First-principles data

r2SCAN predicts that the silicon-aluminum pair (Si(Ge)–Al(Ge)) in quartz-type GeO2 (charge -1, C1 symmetry, local vibrational mode: the 9th highest of 11, in a phonon gap) has a fraction of the mode's kinetic energy on an O atom 1.64 Å from the defect's Si (largest fraction among 3 such atoms) of 0.25, a mode kinetic energy fraction on O at 1.59 Å from the defect's Si of 0.25, a kinetic energy distribution (KED) fraction for the 2nd most contributing of 3 O atoms located 1.64 Å from the defect Si of 0.18, a fractional contribution of the defect's silicon atom to the kinetic energy of the mode of 0.11 and a fraction of the mode's kinetic energy on an O atom 1.64 Å from the defect's Si (3rd largest fraction among 3 such atoms) of 0.05.
ωB97M-V//r2SCAN+rVV10 with a CCSD(T) cluster correction predicts that the reaction O-Sb(OEt)2* + H2O → O-Sb(OH)(OEt)* + EtOH (co-reactant's ligand exchange; following O-H* + Sb(OEt)3 → O-Sb(OEt)2* + EtOH; the grafted Sb is bonded to one O of the surface) on α-cristobalite SiO2(101) with 4.9 single silanols per nm² (1.63 nm² cell) (remark: r2SCAN+rVV10 missed its lab check on barriers) has an Ea from the adsorbed state of 1.03 eV, a relative energy of the transition state (zero = separated reactants) of 0.32 eV, an Ea,rev (from adsorbed products) of 0.10 eV and an overall energy barrier including desorption (largest rise from any state to a later one) of 1.03 eV.
r2SCAN ΔSCF on r2SCAN+rVV10 geometries gives a C atom (bonded to 2 H, N and C; C-N 1.46 Å, C-C 1.53 Å; one of 2 alike) of intact adsorbed Hf(NEtMe)4 on adsorbate-free Si(100) with buckled Si-Si dimers in a p(2×2) arrangement (coverage 0.42 per nm²) (remark: its lab check passed, but had no case like this) a C 1s binding energy (referenced to the vacuum level of the adsorbate-free surface, calibrated to one measured line) of 290.58 eV.
r2SCAN gives sodium interstitial at an a-type edge dislocation threading along [0001] in AlN (P63mc) (Burgers vector 1/3⟨11-20⟩, line along [0001], glide plane (1-100), core structure: 4 ring, one defect per 10.0 Å of line) a shortest interatomic distance from Na in the bulk crystal (charge state +1) of 2.10 Å and a Lowdin charge of Na, bulk defect in charge state +1 of 0.89 e.
DD-PBE0 on HSE06 geometries predicts that Nb on Zr's site next to a vacancy of O in monoclinic ZrO2 (P21/c) (charge 0, spin 1/2, on the O site with 4 Zr at a mean 2.21 Å, about C1 symmetry, nucleus: Nb with 6 O at 2.04 to 2.26 Å, part of the defect and with the most spin) (remark: transition-metal guests' couplings missed their lab check; much of the isotropic part may be the PAW potential's error; the PAW potential put a test molecule's isotropic part far off; the orbital term is left out, and may be large) has an isotropic hyperfine parameter a(⁹³Nb) of -160 MHz.
r2SCAN gives Y2O3 (Ia-3) (bixbyite-type structure, in tension along [100], other stresses relaxed) (remark: past the first instability in r2SCAN) a transverse strain perpendicular to the loading direction and to [010] at 20% tensile strain of -3.9 %, a transverse strain perpendicular to the loading direction and to [010] at 20.6% tensile strain of -2.9 %, a transverse strain perpendicular to the loading direction and to [010] at 21.2% tensile strain of -2.3 %, a transverse strain perpendicular to the loading direction and to [010] at 22.5% tensile strain of -0.2 %, a transverse strain perpendicular to the loading direction and to [010] at 23.1% tensile strain of 0.6 % and a transverse strain perpendicular to the loading direction and to [010] at 23.8% tensile strain of 1.4 %.
LDA + Kubo-Greenwood on PBEsol geometries predicts that randomly placed F atoms on Mo sites in Mo (Im-3m) (6.0 per 100 lattice sites, atoms at rest, averaged over directions) (remark: many defects may have changed form on relaxing) has a residual electrical resistivity of 48.3 micro-ohm cm and a concentration-normalised residual resistivity of the defects of 8.0 μΩ cm per % of sites.
LAK on r2SCAN geometries gives an In atom (bonded to 5 O; 3.13 Å from the defect) at interstitial H (charge +1; as a hydroxyl; nearest metals Ga at 2.3 Å, Ga at 2.5 Å, Ga at 2.7 Å, In at 2.9 Å and In at 3.1 Å) in amorphous indium-gallium oxide (1:5 In:Ga) (remark: such values missed their lab check, which had only other elements; a learned potential made the glass) a ¹¹⁵In C_Q of 280 MHz.
HSE06 predicts that an N atom (bonded to 2 Si at 1.62 to 1.65 Å with an angle of 135°; 3.4 Å from the defect's centre; 2.6 Å into the amorphous Si3N4 from the interface) at a Si dangling bond (backed by two N and one O) with As in place of the Si (charge -1; spin moment 1 μB; 0.1 Å into the amorphous Si3N4 from the interface) in a stack of SiO2 on Si3N4 (remark: one small model of the interface) has a nitrogen partial atomic charge (IAO scheme, ground state) of -1.17 e.
ωB97M-V/SMD//B3LYP-D4 gives the third intermediate in the aqueous oxidation of the Ga-As bond of Ga(OH)2(H2O)-AsH2 (a cluster model of GaAs) by HO2⁻ (3 further explicit waters, etchant at 1 mol/L, multistep oxidation; at this point: with the bond whole and a new group other than water on the metal after the oxidant has split) a Ga–As(leaving group) Wiberg bond index of 0.64, an IAO atomic charge at the Ga centre of 1.10 e and an IAO-derived partial atomic charge on the As being displaced of 0.81 e.
r2SCAN gives a Ga atom (bonded to 4 O; 3.72 Å from the defect) at an O vacancy holding one H (charge +1; as H on metal; the missing O was bonded to 3 In and 1 Ga; nearest metals In at 2.0 Å, In at 2.1 Å, Ga at 2.1 Å, In at 2.7 Å and Ga at 3.7 Å) in amorphous indium-gallium oxide (3:1 In:Ga) (remark: not checked against measurements; a learned potential made the glass; without the cell's charged background, about 0.2 eV higher per unit of positive charge; with the core hole its sign may differ) a Ga 1s XPS binding energy shift (initial-state approximation) referenced to the mean of all Ga sites in the defect-free film of 0.26 eV and an initial-state Ga 1s core-level shift (CLS) from the same atom's binding energy in the pristine structure of 0.14 eV.
r2SCAN+rVV10 predicts that the reaction PH2C(CH3)3(g) → PHC(CH3)3* + H* (dissociative adsorption; PHC(CH3)3 goes to the Ga atom and H to the As atom) at two bonded surface atoms (bare Ga and bare As) on clean GaAs(111)A-2×2 (1.66 nm² cell) has a difference in zero-point energy between the transition state and the adsorbed state of -0.12 eV, a ZPE correction to the apparent activation barrier, measured from the separated reactants of -0.10 eV, a ZPE shift of the initial-state adsorption energy (before reaction) of 0.03 eV and a ΔZPE of reaction (separated reactants → product) of -0.02 eV.
PBEsol on rescaled r2SCAN geometries gives a free-standing (0001) slab, 1.16 nm thick, of Al3Ir (P63/mmc) (9 atomic layers, both faces Al-terminated and cut 1.32 Å above the next Al/Ir layer) (remark: this method missed its lab check on elements' work functions) an electron work function of 3.74 eV.
transition-state theory on PBEsol gives a lone In ad-atom on Ru(10-10) (remark: the same calculation in r2SCAN+rVV10 missed its lab check on barriers) an adatom hop rate per path along the easy diffusion direction at 25 °C of 4.1e+09 s⁻¹, an adatom hop rate per path along the easy diffusion direction at 100 °C of 1.5e+10 s⁻¹ and an adatom hop rate per path along the easy diffusion direction at 250 °C of 6.3e+10 s⁻¹.
r2SCAN gives Pd diffusion in fcc Cu (bulk) (remark: this method missed its lab check) an excess energy of Pd on a substitutional site over the most favorable Pd configuration there of 0.00 eV and an energy of the Pd–vacancy pair on the Cu lattice sites above the Pd ground-state configuration there of 1.12 eV.
r2SCAN with HSE06 band edges + a polaron self-interaction correction predicts that Bi on Si's site in Si2CN4 (Aea2) (remark: this method missed its lab check on levels) has a zero-phonon line (ZPL) for electron capture at q = 0 of 3.75 eV, a relaxation energy for electron capture in charge state 0 of 0.77 eV, a ⟨ħω⟩ (e⁻ capture, initial q = 0) of 91 meV, a lower limit of the Huang-Rhys parameter for electron capture at q = 0 of 8.5, a classical ΔEb for nonradiative electron capture at charge 0 of 2.89 eV and a full width at half maximum of the emission band at room temperature for electron capture at charge 0 of 0.64 eV.
ωB97M-V//ωB97X-D3(BJ) (ωB97X-V for some structures) gives the gas-phase reaction of Ru(C6H6) with SiHCl3 giving the oxidative-addition product RuH(SiCl3)(C6H6) (remark: this method missed its lab check on transition metals' reaction enthalpies; an atom bridges the metal and another atom in the product) a ΔH_rxn at 298 K of -243.8 kJ mol⁻¹, a ΔG_rxn (100 °C, 1 bar) of -179.6 kJ mol⁻¹, a ΔG_rxn (200 °C, 1 bar) of -161.5 kJ mol⁻¹, a ΔG_rxn (300 °C, 1 bar) of -143.5 kJ mol⁻¹ and a ΔG_rxn (400 °C, 1 bar) of -125.5 kJ mol⁻¹.
PBEsol ΔSCF on r2SCAN+rVV10 geometries gives a C atom (bonded to 3 H and Si; one of 3 alike) of intact adsorbed SiMe3(OH) on Ir(111) surface with a 1/4 ML (2×2) oxygen overlayer in fcc hollow sites (coverage 0.98 per nm²) (remark: not checked against measurements) a core-level C 1s binding-energy shift (relative to C bonded to 3 H and Si in gaseous SiMe3(OH), after adding the adsorbate-free surface's work function) of -0.46 eV.
LAK on r2SCAN geometries gives AlAs (F-43m) with C on 3.12% of the As sites (6.8×10²⁰ cm⁻³) (periodic array of neutral dopants, at the undoped r2SCAN lattice, no spin-orbit coupling) (remark: not checked against measurements) a v_doped/v_undoped (band velocity at the Fermi surface, supercell folding corrected) of 0.98, a band-unfolding weight on the Fermi surface of 93 %, a C-derived fraction of the band at the Fermi level EF of 1.1 % and a projected weight of the undoped band on the atom to be replaced, at the Fermi surface of 2.6 %.
r2SCAN predicts that the [1-210](20-25) symmetric tilt GB (tilt axis, then GB plane) in hcp Hf (remark: this method missed its lab check; a lower structure may exist) has a grain boundary energy per unit area of 0.725 J/m² and a ΔV/A of 0.12 Å.
DD-r2SCAN predicts that the tungsten interstitial (W(i)) in sapphire (Al2O3) (net spin 0 μB at charge +6 and 1 μB at charge +5, in a metastable form at charge +5) (remark: the same atoms are lower as another defect; one charge is never the lowest (negative U); an unsure charge correction; such barriers missed their lab check, and real ones can be far lower) has a classical hole capture barrier at charge +5 from the configuration coordinate diagram of 0.01 eV and a hole capture barrier from Marcus theory (initial charge state +5) of 0.01 eV.
optB86b-vdW on r2SCAN geometries gives nickel diffusion via vacancies in NbAl3 (I4/mmm) (on Al's site, paired with a vacancy of Al, rich limits set by the pure elements or spontaneous vacancies, ignoring other compounds) (remark: the same calculation in r2SCAN missed its lab check; diffusion in real samples may be far faster) an activation energy of diffusion with equilibrium vacancies, Nb-rich of 3.54 eV and an activation energy of diffusion with equilibrium vacancies, Al-rich of 4.10 eV.
RPBE//r2SCAN+rVV10 predicts that the etch step (*N)TiF3 + HCl(g) → *NH + TiClF3(g) (HCl breaking the last Ti-N back bond; once the site has reacted with 2 HF; Ti in place of the reacting Si atom; the site also has a dative bond to *NH; the site also has a dative bond to *NH2) on β-Si3N4(0001) (NH2: 6.0 nm⁻², NH: 6.0 nm⁻²) (1.50 nm² cell) (remark: not checked against measurements; the reference surface relaxed to a lower form) has a reaction energy ΔEr (free reactants → free products) of -1.70 eV, an energy of the adsorbed products relative to the separated reactants of 0.00 eV and a desorption energy of the gas-phase product of -1.70 eV.
rev-vdW-DF2 gives the reaction Pt(CH3)3(Cp)* → Pt(CH3)3* + (Cp)* on Si-terminated PtSi(011) (axes b < a < c) precovered with 15.8 Si per nm² (1.58 nm² cell) (remark: this method missed its lab check on clean surfaces' barriers; the search may have missed a lower arrangement of the layer; the clean surface's value is doubtful; DFT didn't follow the whole path; it binds differently on the clean surface) a ΔETS relative to the clean surface (gas-phase reference for both) of -0.16 eV.